Simulation summary

Crystal & System & Functional & Remark & Result \\
\hline
H3O⁺-mediated Ge–Si bond hydrolysis in GeH3–SiH3 (SiGe cluster model) in aqueous solution & 3 further explicit waters, etchant at 1 mol/L, direct path with no adduct & PBE0-D3(BJ)/SMD//B3LYP-D4 & this method missed its lab check; the change with temperature is unreliable; ωB97M-V's barriers for Ge and SiGe are far above those from measured etch rates & per-bond log10 TST rate (rate in s⁻¹) for 1 M etchant at T = 80 °C -17.4; per-bond log10 TST rate (rate in s⁻¹) for 1 M etchant at T = 160 °C -13.3 \\
the reaction Co(CH2CHCH2)(CO)3* → Co(CH2CHCH)(CO)3* + H* on Si-terminated CoSi2(111) precovered with 2.7 N(CH3)2 per nm² & 1.49 nm² cell & RPBE//rev-vdW-DF2 & it binds differently on the clean surface & ΔETS relative to the clean surface (gas-phase reference for both) 0.53 eV \\
ZrO2 (polar orthorhombic, No. 29) doped with Y and W on 6.25% and 3.12% of the cation sites respectively & stress-free, one quasi-random Zr29Y2WO64 cell & r2SCAN+rVV10 & - & crystallographic density 6.130 g/cm³; effective polar phonon wavenumber 299 cm^-1 \\
cubic yttrium oxide & Hf–Si complex (Hf_{Y}–Si_{Y}), charge -1, C1 symmetry, atom: the defect's Si, with 2 O as neighbours & r2SCAN & - & O-Si-O angle 109 ° \\
a 6-atom Zn cluster on hydroxylated monoclinic HfO2(-111), with 2.3 terminal OH and 2.3 bridging OH per nm² & unreacted with the surface & r2SCAN+rVV10 & this method missed its lab check; the flat form may be barely stable, or a saddle; the flat form isn't level & heaped or upright minus flat-lying energy difference -0.36 eV \\
Al2O3 on 4H-SiC(0001) & O vacancy (charge +2; 2.9 Å into the amorphous Al2O3 from the interface at the Si face (0001) of 4H-SiC; nearest its centre are Al at 2.2 Å, O at 2.3 Å and Al at 2.4 Å) in a stack & PBEsol on HSE06 geometries & atoms' shifts narrowly missed their lab check; one small model of the interface; includes a wider rearrangement of the stack; atoms move off their sites & initial-state O 1s core-level shift (CLS) in binding energy due to the defect for a single atom at 3.2 Å from its centre (3rd highest in value of 3 inequivalent sites there) 0.22 eV; change in O 1s binding energy on introducing the defect (initial-state model, single-atom value, 2nd highest among 3 kinds of site 3.2 Å from the defect centre) 0.34 eV; defect-induced initial-state O 1s binding-energy shift for one atom 3.2 Å from the defect center (highest value among 3 site types at that distance) 0.72 eV; O 1s ΔBE due to the defect (initial state, single atom, r = 3.3 Å from the defect centre) 0.42 eV \\
sphalerite-type cadmium telluride & S-on-Te substitution (S_{Te}), in the growth that favours it most, with chemical potentials relative to the elements of -1.57 eV for S and -1.03 eV for Te & r2SCAN+rVV10 with HSE06 band edges & not checked against measurements & energy of formation for net charge 0 with the electron chemical potential at the VBM 0.23 eV; formation energy with the Fermi level at midgap 0.23 eV \\
TiN(111), with a full layer of O in the places of the next N & band of the symmetric Ti-O stretch of O bonded to three Ti (the higher in wavenumber of 2 such; one mode per cell), 0.9 nm² cell & r2SCAN+rVV10 & an idealized termination & mean length of the bonds involved in the stretch 1.957 angstrom; longitudinal Cartesian force constant between the bonded atoms 3.6 eV/Å² \\